DFT results

Crystal  Case  Theory  Remark  Result
a-AlF3  reaction Al(CH3)2* + F* + Al(CH3)3(g) → Al(CH3)3* + AlF(CH3)2(g) at a top Al atom (originally bonded to 5 F), 1.39 nm² cell  RPBE//r2SCAN+rVV10  not checked against measurements; a state may be metastable; one site of one small amorphous model  reaction energy of ligand uptake 0.92 eV
the reaction MoH2Cp2* → MoH2(cyclo[CCHCHCHCH])(Cp)* + H* on Mo(110) precovered with 11.4 O per nm²  1.75 nm² cell  rev-vdW-DF2  this method missed its lab check on clean surfaces' barriers; the layer has a lower arrangement that the search missed; the barrier may be far too high, as the path may not begin at the reactant's lowest pose; the layer rearranges into a higher form than its reference, and a lower one may exist; it binds differently on the clean surface  ΔΔE_TS (covered − clean, each vs. gas phase) 3.06 eV